Simulation summary

Rh$_{2}$Y$_{2}$Si in C2/c
functional: DFT (r2SCAN)
Bader volume averaged over Y sites: 15.6 Å^3
Bader volume averaged over Rh sites: 23.6 Å^3
Bader volume averaged over Si sites: 18.8 Å^3

YNiPdGe2 in I-4m2
functional: DFT (r2SCAN)
n(Y 4d) per atom summed over filled states: 2.0
barycentre of the filled part of the Y 4d band referenced to the Fermi energy: -2.60 eV
n(Ni 3d) per atom summed over filled states: 8.9
barycentre of the filled part of the Ni 3d band referenced to the Fermi energy: -1.80 eV
n(Pd 4d) per atom summed over filled states: 9.3
barycentre of the filled part of the Pd 4d band referenced to the Fermi energy: -3.93 eV

Na$_{2}$YMoO$_{8}$P in Ibca
functional: DFT (r2SCAN)
DOS effective mass m$_{d}$* of the conduction band: 5.4 mₑ
CB effective density of states at room temperature: 3.2e+20 cm⁻³
energy difference between the first and second conduction bands: 0.00 eV
hole mass: 14 mₑ
m$_{h}$* (DOS): 12 mₑ
effective valence band density of states (300 K): 1e+21 cm⁻³

InLa$_{3}$Te$_{6}$ in Cmc2$_{1}$
functional: r2SCAN + spin-orbit coupling
valence-band spin splitting: 0.00 meV
spin splitting Δ$_{CB}$: 3 meV

GaRh$_{2}$Mg in P4/mmm
functional: DFT (r2SCAN)
average Bader charge of Mg: 1.60 e
average Bader charge of Rh: -1.04 e
average Bader charge of Ga: 0.47 e

monoclinic Mn₂AgTlBr₆ in C2/c
functional: r2SCAN+U+rVV10
average volume per atom: 31.7 Å³ per atom

In$_{2}$Mg$_{2}$La in I4/mmm
functional: DFT (r2SCAN)
shortest In–In bond length: 2.77 Å
Mg–In nearest-neighbor distance: 2.90 Å
La–In nearest-neighbor distance: 3.54 Å

ScMnLa$_{2}$Se$_{6}$ in P2$_{1}$/c
functional: r2SCAN+rVV10
elastic constant C$_{46}$: 1.6 GPa

BeZnSe$_{2}$ in I$\bar{4}$2d
functional: DFT (r2SCAN)
abs(C$_{Q}$) for Be: 0.041 MHz
highest nuclear quadrupole resonance frequency of beryllium: 0.021 MHz
EFG tensor eigenvalue V$_{zz}$ for Se: -1.38 ×10²¹ V/m²
(V$_{xx}$ − V$_{yy}$)/V$_{zz}$ at the Se site: 0.12

Cu$_{3}$Pr$_{3}$Sb$_{4}$ in I$\bar{4}$3d
functional: hybrid DFT (HSE06)
remark: 4f levels left out
computed E$_{g}$: 0.45 eV

GdI2 in P63/mmc
functional: r2SCAN+rVV10
energy separation to the next valence band of the same spin: 2.61 eV

C$_{10}$H$_{24}$GaN$_{3}$ in P$\bar{1}$
functional: r2SCAN+rVV10
n(Ga 4p) per atom summed over filled states: 1.3
Ga 4p-band center vs. VBM (occupied states): -2.12 eV
n(C 2p) per atom summed over filled states: 3.1
C 2p-band center vs. VBM (occupied states): -5.01 eV

Ti6RhBi2 in P-62m
functional: DFT (r2SCAN)
modulus of rigidity: 46.1 GPa
Young's modulus E: 121 GPa
Poisson's ratio: 0.31
ρ: 7.90 g/cm3
K: 105 GPa
A^U: 0.46

CuBiF$_{5}$ in C2/c
functional: r2SCAN+U
average Bader charge of Bi: 2.30 e
average Bader charge of Cu: 1.47 e
average Bader charge of F: -0.75 e

LiYPtGe2 in I-4m2
functional: DFT (r2SCAN)
resistivity–mean free path product along the worst axis: 19.1 ×10⁻¹⁶ Ω m²

PtY$_{5}$Te$_{4}$ in I4/mmm
functional: r2SCAN+rVV10
modulus of rigidity: 35.8 GPa
Young's modulus E: 91.7 GPa
Poisson's ratio: 0.28
ρ: 6.82 g/cm3
K: 69.2 GPa
A^U: 1.2